Simulation summary

formula, symmetry, case, functional, result
Fe2WCSn, P4/mmm, -, PBEsol, formation energy 0.11 eV/atom
delta-AuSn, P63/mmc, +1.5% uniaxial strain along [0001], r2SCAN, density of states within about 0.2 eV of the Fermi level 0.322 states/eV per atom; mean Fermi velocity 11.97 10⁵ m/s